DFT results

r2SCAN run on AgMoSbO₆ in P3̄1c, #163 finished: electrons per atom (filled shells, Ag 4d) = 9.8, band centre from the valence band top (filled shells, Ag 4d) = -1.38 eV, electrons per atom (filled shells, Mo 4d) = 3.3, band centre from the valence band top (filled shells, Mo 4d) = -5.39 eV, electrons per atom (filled shells, Sb 5s) = 0.7, band centre from the valence band top (filled shells, Sb 5s) = -8.93 eV
r2SCAN run on RbMg(CO₃)F in P6̄2m, #189 finished: electrons per atom (filled shells, F 2p) = 5.9, band centre from the valence band top (filled shells, F 2p) = -3.14 eV